Simulation summary

r²SCAN run on Y3InO (I4/mmm, No. 139) finished: heat of formation = -1.52 eV/atom
r²SCAN run on Co2NiPt (I-4m2, No. 119) finished: heat of formation = -0.09 eV/atom
r²SCAN run on NaBi2SbO6 (R3, No. 146) finished: heat of formation = -1.51 eV/atom
r²SCAN run on CrPd5Cu2 (Pbam, No. 55) finished: heat of formation = -0.12 eV/atom
r²SCAN+rVV10 run on C13H12N4O2S2 (P-1, No. 2) finished: heat of formation = -0.04 eV/atom
r²SCAN run on Mn2Ni9Te (P4/mmm, No. 123) finished: heat of formation = -0.11 eV/atom
r²SCAN run on LaMg8Pd4 (I4/mmm, No. 139) finished: heat of formation = -0.48 eV/atom
r²SCAN+rVV10 run on Rb3Pb2Br3Cl4 (Imm2, No. 44) finished: heat of formation = -1.67 eV/atom
r²SCAN+rVV10 run on SrInI2Br (Cmcm) finished: heat of formation = -1.48 eV/atom
r²SCAN run on BaNiScSe3 (C2/m, No. 12) finished: heat of formation = -1.66 eV/atom
r²SCAN run on CaCu3Ge (Cmcm) finished: heat of formation = -0.20 eV/atom
r²SCAN+rVV10 run on RbSc5Te8 (C2/m, No. 12) finished: heat of formation = -1.47 eV/atom